First-principles data

RPBE//rev-vdW-DF2 run on CH3CH2OH* dissociation into CH3CH2O* + H* on the Mo(110) surface at an acac coverage of 2.3 nm⁻², 1.75 nm² cell, acac: acetylacetonate (remark: the layer has a lower arrangement that the search missed; the barrier may be too high, as the path starts above the reactants' lowest state) finished: transition-state energy relative to the separately adsorbed products = 1.82 eV